Simulation summary

compound; system; functional; remark; result
reaction Mo(PhEt)2* + O* → Mo(cyclo[C(CHCH3)CHCHCHCHCH])(PhEt)* + OH* on Mo(111); PhEt: ethylbenzene; harmonic transition-state theory on RPBE//rev-vdW-DF2; -; log10 kb (s⁻¹ per site, unit coverages) at 300 °C -14.5
Ru(cyclo-C(CH2CH2)CHCHCHCHCH)(CH2CHCHCH2)* → Ru(CH2CHCHCH2)* + cyclo-C(CH2CH2)CHCHCHCHCH* on Ru(10-15); -; harmonic transition-state theory on RPBE//rev-vdW-DF2; the barrier may be too low, as DFT didn't follow the whole path; log10 kb (s⁻¹ per site, unit coverages) at 300 °C 3.0
SiClI3* → SiClI2* + I* on the Si-terminated C54-TiSi2(111) surface; -; harmonic transition-state theory on RPBE//rev-vdW-DF2; -; "log10 kb (s⁻¹ per site, unit coverages) at 300 °C 1.0; base-10 logarithm of the reactive sticking coefficient at 300 °C -11.0"
the reaction SiH3Cl* → SiH2Cl* + H* on Si-terminated hexagonal MoSi2(10-11); -; harmonic transition-state theory on optB88-vdW//rev-vdW-DF2; "the same calculation in rev-vdW-DF2 missed its lab check on barriers; a pose with a barely broken bond is lower; the saddle is mainly another motion than the bond's breaking; further bonds break past the saddle"; log10 kb (s⁻¹ per site, unit coverages) at 300 °C 5.0